Compound, Method, Remark, Result
BiOI monolayer in contact with NiTe2, r²SCAN+rVV10 with HSE06 band edges, "this method failed a lab check: a barrier's change between two contacts, against spectra", hole Schottky barrier 2.187 eV
InAsP (P content 31.25%)/CdSSe (Se content 31.25%) heterojunction on a (110) InP substrate, HSE06 with spin–orbit coupling, -, valence band offset ΔE_v (positive if lower in CdS0.6875Se0.3125) 1.118 eV; calculated E_g(InAs0.6875P0.3125) 0.660 eV; calculated E_g(CdS0.6875Se0.3125) 1.799 eV
P31c Si3N4(10-10) on Pnma YScO3(001), r²SCAN+rVV10, -, separation work 4.31 J/m2; shortest interfacial contact distance 1.68 angstrom; interface dipole 4.48 eV
Sc2Pt on Si(110), r²SCAN with HSE06 band edges, this method failed its lab check, electron Schottky barrier 0.21 eV; hole Schottky barrier 0.91 eV